1. an isolated pair of neutral Ni and Kr atoms, lowest electronic state found, classical scattering by the repulsive part of the potential, by centre-of-mass energy: scalar-relativistic CCSD(T) (remark: not checked against measurements; less sure, as one determinant describes the pair poorly) momentum-transfer cross section at 100 eV 3.68 Å², momentum-transfer cross section at 300 eV 2.34 Å², momentum-transfer cross section at 1000 eV 1.33 Å², momentum-transfer cross section at 3000 eV 0.678 Å²
2. isolated neutral Si–Ag atom pair, classical trajectories on the repulsive branch of the lowest potential curve found, at the stated c.m. energy: scalar-relativistic CCSD(T) (remark: not checked against measurements; less sure, as one determinant describes the pair poorly) momentum-transfer cross section at 300 eV 2.30 Å², momentum-transfer cross section at 1000 eV 1.17 Å², momentum-transfer cross section at 3000 eV 0.560 Å²
3. isolated neutral Xe–Cs atom pair, classical trajectories on the repulsive branch of the lowest potential curve found, at the stated c.m. energy: scalar-relativistic Hartree-Fock (remark: not checked against measurements) momentum-transfer cross section at 100 eV 7.35 Å², momentum-transfer cross section at 300 eV 4.27 Å², momentum-transfer cross section at 1000 eV 2.25 Å², momentum-transfer cross section at 3000 eV 1.17 Å²
4. an isolated pair of neutral Sc and Tl atoms, lowest electronic state found, classical scattering by the repulsive part of the potential, by centre-of-mass energy: scalar-relativistic LDA (remark: not checked against measurements) momentum-transfer cross section at 100 eV 4.78 Å², momentum-transfer cross section at 300 eV 2.92 Å², momentum-transfer cross section at 1000 eV 1.60 Å², momentum-transfer cross section at 3000 eV 0.844 Å²